{"formula": "Li4PdCdGe2", "sg": "P-4m2", "xc": "r2SCAN meta-GGA", "crystal density [g cm⁻³]": 5.40, "energy relative to competing phases [meV/atom]": -2, "cohesive energy Ec [eV per atom]": 2.85, "Fermi-level density of states [per eV per atom]": 0.25}
{"formula": "alpha-Li₃BN₂", "xc": "DFT (PBE)", "crystal density [g cm⁻³]": 1.75, "energy relative to competing phases [meV/atom]": -166, "cohesive energy Ec [eV per atom]": 4.44, "measured": "Li3BN2 (α, tetragonal, P42212): density = 1.75 g/cm³ (experimental density)"}
{"formula": "monoclinic POI₂Br", "sg": "C2/m", "xc": "rev-vdW-DF2", "crystal density [g cm⁻³]": 3.81, "energy relative to competing phases [meV/atom]": 80}
{"formula": "monoclinic Na₂Cd₂O₃", "sg": "C2", "xc": "r2SCAN meta-GGA", "crystal density [g cm⁻³]": 5.19, "energy relative to competing phases [meV/atom]": 62, "cohesive energy Ec [eV per atom]": 3.10}
{"formula": "Ba3Co3O8", "sg": "P21", "xc": "r²SCAN+U", "crystal density [g cm⁻³]": 5.99}
{"formula": "Cs3FeS5", "sg": "C2/m", "xc": "r²SCAN+rVV10", "crystal density [g cm⁻³]": 3.51, "energy relative to competing phases [meV/atom]": 35, "cohesive energy Ec [eV per atom]": 3.53}
{"formula": "tetragonal Rb₂FeAuCl₆", "sg": "I4/mmm", "xc": "r²SCAN+rVV10", "crystal density [g cm⁻³]": 4.05, "energy relative to competing phases [meV/atom]": 62, "cohesive energy Ec [eV per atom]": 3.28}
{"formula": "cubic AgCu₃I₄", "sg": "P4̄3m", "xc": "r²SCAN+rVV10", "crystal density [g cm⁻³]": 6.30, "energy relative to competing phases [meV/atom]": 42, "cohesive energy Ec [eV per atom]": 2.84}